When V3Cr2Mn [P4/mmm] is calculated with r2SCAN, the spin-wave exchange stiffness D is 3760 meV Å² and the magnetic exchange stiffness (A_ex) is 27 pJ/m.
When Hf2Co3Ru [R-3m] is calculated with r2SCAN, the spin-wave exchange stiffness D is 538 meV Å² and the magnetic exchange stiffness (A_ex) is 10 pJ/m.
When CoFeAlO4 [P41] is calculated with r2SCAN, the spin-wave exchange stiffness D is 233 meV Å² and the magnetic exchange stiffness (A_ex) is 2.7 pJ/m.
When Rb₂LiZnF₆ [R3̄m] is calculated with r2SCAN, the spin-wave exchange stiffness D is 188 meV Å² and the magnetic exchange stiffness (A_ex) is 0.54 pJ/m.
We ran r2SCAN on C15 ZrCo₂ and found that its spin-wave exchange stiffness D is 196 meV Å² and its magnetic exchange stiffness (A_ex) is 3.8 pJ/m.
When NaNiTc₂O₈ [C2/m] is calculated with r2SCAN, the spin-wave exchange stiffness D is 460 meV Å² and the magnetic exchange stiffness (A_ex) is 1.1 pJ/m.
When Cu₃SnO₄ [I4̄2m] is calculated with r2SCAN, the spin-wave exchange stiffness D is 504 meV Å² and the magnetic exchange stiffness (A_ex) is 2.1 pJ/m.
We ran r2SCAN on Rb3Ca4F12 [Im-3] and found that its spin-wave exchange stiffness D is 374 meV Å² and its magnetic exchange stiffness (A_ex) is 0.42 pJ/m.
When TiTaCo2 [P4/mmm] is calculated with r2SCAN, the spin-wave exchange stiffness D is 513 meV Å² and the magnetic exchange stiffness (A_ex) is 10 pJ/m.
We ran r2SCAN on Sr₂MgTcO₆ [Fm3̄m] and found that its spin-wave exchange stiffness D is 707 meV Å² and its magnetic exchange stiffness (A_ex) is 2.3 pJ/m.
When Hf₅Fe₃ [P4/mmm] is calculated with r2SCAN, the spin-wave exchange stiffness D is 1340 meV Å² and the magnetic exchange stiffness (A_ex) is 15 pJ/m.
We ran r2SCAN on V₃Cr₂Ni [P4/mmm] and found that its spin-wave exchange stiffness D is 4800 meV Å² and its magnetic exchange stiffness (A_ex) is 23 pJ/m.